CaAu2Se2 (P-3m1) by DFT (r2SCAN) → wavenumber of the lowest-lying optical phonon at the Brillouin zone centre (negative if imaginary) 17.17 cm⁻¹